Simulation summary

CaYIr2Ga in Imm2; HISS (remark: without LO-TO splitting); highest Γ-point phonon frequency 243 cm⁻¹